Computed values

Measurements on Al2TiO5 (Cmcm) find a formation enthalpy of -2625.5 kJ/mol (298 K). At the the learned potential PET-OMATPES (at r²SCAN's structures) level, β-Al2TiO5 (Cmcm) shows a formation energy predicted by a machine-learning potential of -3.353 eV per atom, a ML-potential energy above hull E_hull (own composition excluded from the hull) of 28 meV atom⁻¹ and a pressure predicted by a machine-learning interatomic potential for the DFT-relaxed cell of -0.1 GPa.